Computed values

Formula	Space group	Theory	Formation energy [eV/atom]
ordered Mo₂.₅W₀.₅Pt	C2/m, No. 12	RPA@r²SCAN	-0.01